First-principles data

| Crystal | Case | Method | Remark | Result |
|---|---|---|---|---|
| gas-phase reaction Al(C2H5)Cl2 → Al(C2H5)Cl + Cl | - | ωB97M-V//PBE0-D3(BJ) | not checked against measurements | reaction enthalpy at 298 K 503.1 kJ/mol |
| gas-phase insertion reaction of SiF2 with PtCl2(CO)2 giving Pt(SiClF2)Cl(CO)2 | - | r²SCAN-D4//ωB97X-D3(BJ) | the same calculation in ωB97M-V missed its lab check on transition metals' reaction enthalpies | reaction enthalpy at 298 K -274.4 kJ/mol |
| gas-phase reaction AlI3 + HF → AlFI2 + HI | - | CCSD(T)//PBE0-D3(BJ) | - | reaction enthalpy at 298 K -32.6 kJ/mol |
| gas-phase reaction SiBr3Cl → SiBr2Cl + Br | - | rev-vdW-DF2//PBE0-D3(BJ) | - | reaction enthalpy at 298 K 350.5 kJ/mol |
| the gas-phase insertion MoOCl3 + SiH2 → MoO(SiH2Cl)Cl2 | - | PBE0-D3(BJ)//ωB97X-D3(BJ) | the same calculation in ωB97M-V missed its lab check on transition metals' reaction enthalpies | reaction enthalpy at 298 K -271.5 kJ/mol |
| the gas-phase reaction CH3N(CH3)CH2CH2NCH2 → HN(CH3)2 + CH2CHNCH2 | - | rev-vdW-DF2//PBE0-D3(BJ) | not checked against measurements | reaction enthalpy at 298 K 59.0 kJ/mol |
| the gas-phase reaction Sn(OEt)4 + NH3 → Sn(NH2)(OEt)3 + EtOH | - | ωB97M(2)//PBE0-D3(BJ) | not checked against measurements | reaction enthalpy at 298 K 24.7 kJ/mol |
| gas-phase reaction Co(acac)2 + H2 → CoH(acac) + Hacac | acac: acetylacetonato | ωB97M(2)//PBE0-D3(BJ) | not checked against measurements | reaction enthalpy at 298 K 185.5 kJ/mol |
| gas-phase reaction AlCl3 + H2S → AlCl2(SH) + HCl | - | ωB97M-V//PBE0-D3(BJ) | not checked against measurements | reaction enthalpy at 298 K 41.6 kJ/mol; Gibbs energy of reaction at 298 K and 1 bar 40 kJ/mol; Gibbs energy of reaction at 500 K and 1 bar 38 kJ/mol; Gibbs energy of reaction at 700 K and 1 bar 36 kJ/mol |
| the gas-phase reaction SnH3Cl → SnH2 + HCl | - | PBE0-D3(BJ) | not checked against measurements | reaction enthalpy at 298 K 166.2 kJ/mol; reaction entropy at 298 K and 1 bar 140 J/(mol K) |
| gas-phase reaction B(NEt2)3 + H2S → B(NEt2)2(SH) + HNEt2 | - | r²SCAN-D4//PBE0-D3(BJ) | not checked against measurements | reaction enthalpy at 298 K 16.2 kJ/mol |
| gas-phase reaction Ru(tBu-amd)2(CO)2 + NH3 → Ru(NH2)(tBu-amd)(CO)2 + HtBu-amd | tBu-amd: N,N'-di-tert-butylacetamidinato | r²SCAN-D4//PBE0-D3(BJ) | not checked against measurements | reaction enthalpy at 298 K 109.2 kJ/mol |
| gas-phase reaction Ga(iPr)3 → GaH(iPr)2 + propene | - | CCSD(T)//PBE0-D3(BJ) | not checked against measurements | reaction enthalpy at 298 K 95.3 kJ/mol |
| the gas-phase reaction POCl3 + NH3 → POCl2(NH2) + HCl | - | PBE0-D3(BJ) | not checked against measurements | reaction enthalpy at 298 K -23.4 kJ/mol; reaction entropy at 298 K and 1 bar 11 J/(mol K) |
| gas-phase reaction HCN → CN + H | - | optB88-vdW//PBE0-D3(BJ) | - | reaction enthalpy at 298 K 522.9 kJ/mol |
| the gas-phase reaction Sc(Me-amd)3 → Sc(CH3NC(CH2)NCH3)(Me-amd) + HMe-amd | HMe-amd: N,N'-dimethylacetamidine, Me-amd: N,N'-dimethylacetamidinate | PBE0-D3(BJ) | not checked against measurements | reaction enthalpy at 298 K 263.8 kJ/mol; reaction entropy at 298 K and 1 bar 144 J/(mol K) |
| the gas-phase oxygen transfer Ru(tmm)(CO)2 + N2O → RuO(tmm)(CO)2 + N2 | tmm: trimethylenemethane | ωB97M-V//ωB97X-D3(BJ) | this method missed its lab check on transition metals' reaction enthalpies; a species has a lower, rearranged form | reaction enthalpy at 298 K -90.9 kJ/mol; Gibbs energy of reaction at 100 °C and 1 bar -94.6 kJ/mol; Gibbs energy of reaction at 200 °C and 1 bar -95.8 kJ/mol; Gibbs energy of reaction at 300 °C and 1 bar -97.0 kJ/mol; Gibbs energy of reaction at 400 °C and 1 bar -98.4 kJ/mol |
| gas-phase reaction Ti(N(CH3)2)4 + Si(OH)(NH2)3 → Ti(OSi(NH2)3)(N(CH3)2)3 + HN(CH3)2 | second reactant: a molecular model of a silanol on nitride; surface modeled: silicon nitride | r²SCAN-D4//ωB97X-D3(BJ) | not checked against measurements | reaction enthalpy at 298 K -83.1 kJ/mol |
| the gas-phase reaction GeMe3(NHiPr) → GeMe3(NH2) + propene | - | CCSD(T)//PBE0-D3(BJ) | not checked against measurements | reaction enthalpy at 298 K 63.7 kJ/mol |
| gas-phase reaction Zr(NiPr2)4 → Zr(NHiPr)(NiPr2)3 + propene | - | r²SCAN-D4//PBE0-D3(BJ) | not checked against measurements | reaction enthalpy at 298 K 21.7 kJ/mol |
| gas-phase oxidative addition RhCp + NH3 → RhH(NH2)Cp | - | PBE0-D3(BJ)//ωB97X-D3(BJ) | the same calculation in ωB97M-V missed its lab check on transition metals' reaction enthalpies | reaction enthalpy at 298 K -117.4 kJ/mol |
| silyl-transfer reaction AlF3 + SiH2Cl2 → Al(SiHCl2)F2 + HF in the gas phase | - | ωB97M-V//ωB97X-D3(BJ) | not checked against measurements | reaction enthalpy at 298 K 176.6 kJ/mol; Gibbs energy of reaction at 100 °C and 1 bar 176.8 kJ/mol; Gibbs energy of reaction at 200 °C and 1 bar 177.5 kJ/mol; Gibbs energy of reaction at 300 °C and 1 bar 178.2 kJ/mol; Gibbs energy of reaction at 400 °C and 1 bar 179.0 kJ/mol |
| gas-phase reaction MoI3 → MoI2 + I | - | CCSD(T)//PBE0-D3(BJ) | not checked against measurements | reaction enthalpy at 298 K 252.3 kJ/mol |
| gas-phase reaction TiI3 → TiI2 + I | - | PBE0-D3(BJ) | not checked against measurements | reaction enthalpy at 298 K 279.2 kJ/mol; reaction entropy at 298 K and 1 bar 130 J/(mol K) |